formula & space group & functional & result \\
\hline
RaYbAgSe$_{3}$ & Cmcm & r2SCAN+rVV10 & density of states at the Fermi level 0.46 per eV per atom \\
CoIr$_{3}$ & R$\bar{3}$m & DFT-HSE06 & calculated E$_{gap}$ 0.0 eV \\
PbAtBr$_{2}$ & C2/m & r2SCAN+rVV10 & E above hull 62 meV per atom; D$_{calc}$ 5.86 g/cc; formation energy with SOC -0.655 eV per atom \\
Zr$_{6}$CoNi & Amm2 & DFT-r2SCAN & modulus of the nickel nuclear quadrupole coupling e²Qq/h 24.2 MHz; Ni NQR frequency ν$_{NQR}$ (highest line) 12.2 MHz \\
RbSb(CO$_{3}$)$_{2}$ & C2/c & DFT-HSE06 & calculated lowest direct bandgap 5.88 eV; calculated electronic band gap E$_{g}$ with SOC included 5.72 eV; calculated smallest same-k valence-to-conduction gap with SOC 5.81 eV \\
C$_{6}$H$_{9}$N$_{5}$O$_{4}$ & P$\bar{1}$ & r2SCAN+rVV10 & C11 64.3 GPa; C12 13.2 GPa; C13 15.6 GPa; C22 25.6 GPa; C23 13.0 GPa; C33 33.9 GPa \\
Ti$_{2}$Rh$_{3}$In$_{2}$ & R$\bar{3}$m & DFT-r2SCAN & CIELAB lightness L* 75; a* coordinate in CIELAB color space 0.00; CIELAB b* -2; C* (CIELAB color) 2 \\
ordered Ti$_{2}$In$_{2.5}$Al$_{0.5}$ & P4/m & DFT-r2SCAN & Ti 3d projected DOS at the Fermi level (states/eV per Ti atom) 1.01; In 5s projected DOS at the Fermi level (states/eV per In atom) 0.026; In 5p projected DOS at the Fermi level (states/eV per In atom) 0.13; Al 3p projected DOS at the Fermi level (states/eV per Al atom) 0.12 \\